Simulation summary

## Ca-Ge co-doped wurtzite AlN with 25% Ca and 25% Ge on the cation sites, fully relaxed, single Al24Ca12Ge12N48 SQS
HSE06 hybrid DFT results
remark: the same calculation in r2SCAN+rVV10 missed its lab check
thickness-extensional coupling factor squared, k_t²: 6.6 %

## wurtzite Al0.75Sc0.25N with Ga on 8.33% of the cation sites, stress-free, one quasi-random Al32Sc12Ga4N48 cell
r²SCAN+rVV10 results
remark: this method missed its lab check
thickness-extensional coupling factor squared, k_t²: 14.3 %

## wurtzite GaN with substitutional Ca on 12.5% of cations, charge-compensated by N vacancies on 4.17% of the N sublattice, fully relaxed, single Ga42Ca6N46 SQS
r²SCAN+rVV10 results
remark: not checked against measurements; the gap is narrow, which makes responses unsure
thickness-extensional coupling factor squared, k_t²: 4.5 %

## w-AlN:La with La at 33.3% of cation sites, (0001) film, -3% epitaxial strain, one Al32La16N48 SQS supercell
r²SCAN+rVV10 results
remark: this method missed its lab check; functionals disagree widely
thickness-extensional coupling factor squared, k_t²: 0.3 %

## Li-Sc co-doped wurtzite ZnO with 4.17% Li and 4.17% Sc on the cation sites, fully relaxed, single Zn44Li2Sc2O48 SQS
r2SCAN meta-GGA results
remark: not checked against measurements
thickness-extensional coupling factor squared, k_t²: 9.4 %

## wurtzite Ga0.75Sc0.25N with Y on 4.17% of the cation sites, stress-free, one quasi-random Ga34Sc12Y2N48 cell
DFT (PBEsol) results
remark: not checked against measurements
thickness-extensional coupling factor squared, k_t²: 9.1 %

## wurtzite-type AlN with scandium on 16.7% of the cation sites, segregated to every second (0001) plane, Al40Sc8N48 supercell, cell shape and volume relaxed to zero stress
r²SCAN+rVV10 results
remark: this method missed its lab check
thickness-extensional coupling factor squared, k_t²: 10.6 %

## wurtzite AlN with Sr on 12.5% of the cation sites and Ti on 12.5% of the cation sites, stress-free, one quasi-random Al36Sr6Ti6N48 cell
r²SCAN+rVV10 results
remark: this method missed its lab check
thickness-extensional coupling factor squared, k_t²: 5.2 %

## wurtzite Al0.75Sc0.25N with Mg on 12.5% of the cation sites and compensating vacancies on 4.17% of the N sites, stress-free, one quasi-random Al30Sc12Mg6N46 cell
DFT-LDA results
remark: the same calculation in r2SCAN+rVV10 missed its lab check
thickness-extensional coupling factor squared, k_t²: 27.2 %

## Ca-Hf co-doped wurtzite AlN with 12.5% Ca and 12.5% Hf on the cation sites, fully relaxed, single Al36Ca6Hf6N48 SQS
HSE06 hybrid DFT results
remark: the same calculation in r2SCAN+rVV10 missed its lab check
thickness-extensional coupling factor squared, k_t²: 13.3 %

## hexagonal wurtzite AlN containing boron on 25% of cation sites, arranged as whole columns along [0001], Al36B12N48 supercell, cell shape and volume relaxed to zero stress
DFT-LDA results
remark: the same calculation in r2SCAN+rVV10 missed its lab check
thickness-extensional coupling factor squared, k_t²: 6.5 %

## wurtzite Ga0.75Sc0.25N with La on 2.08% of the cation sites, stress-free, one quasi-random Ga35Sc12LaN48 cell
DFT-LDA results
remark: not checked against measurements
thickness-extensional coupling factor squared, k_t²: 8.2 %

## Mg-Nb co-doped wurtzite GaN with 25% Mg and 12.5% Nb on the cation sites, fully relaxed, single Ga30Mg12Nb6N48 SQS
DFT-LDA results
remark: not checked against measurements
thickness-extensional coupling factor squared, k_t²: 6.1 %

## wurtzite Zn0.67Mg0.33O with Al on 12.5% of the cation sites and compensating vacancies on 6.25% of the cation sites, stress-free, one quasi-random Zn23Mg16Al6O48 cell
r²SCAN+rVV10 results
remark: not checked against measurements
thickness-extensional coupling factor squared, k_t²: 18.5 %

## w-GaN:La with La at 33.3% of cation sites, (0001) film, -1% epitaxial strain, one Ga32La16N48 SQS supercell
DFT (PBEsol) results
remark: not checked against measurements
thickness-extensional coupling factor squared, k_t²: 1.2 %

## Ca-Hf co-doped wurtzite AlN with 16.7% Ca and 16.7% Hf on the cation sites, (0001) film, +3% epitaxial strain, one Al32Ca8Hf8N48 SQS supercell
r²SCAN+rVV10 results
remark: this method missed its lab check
thickness-extensional coupling factor squared, k_t²: 23.9 %